{"formula": "Si_Al at the IrAl(110)/α-quartz SiO2(0001) coincidence interface with O-terminated SiO2", "case": "solute coverage 1 atom per 1.27 nm², 10:6 coincidence cell, 0° rotation, SiO2 strained 1.4% and -0.6%", "xc": "DFT (PBEsol)", "remark": "not checked against measurements; an idealized interface, with no sites tried inside the SiO2; the partner has distorted", "ΔE_seg for the lowest-energy segregation site, bulk IrAl substitutional reference (negative = attractive) [eV]": -1.21}
{"formula": "Ni substituting for Al at the Σ3 (112)[1-10] symmetric tilt grain boundary in IrAl with the CsCl structure", "case": "one impurity atom per 0.88 nm²", "xc": "DFT (PBEsol)", "remark": "not checked against measurements", "ΔE_seg for the lowest-energy segregation site, bulk IrAl substitutional reference (negative = attractive) [eV]": -0.35}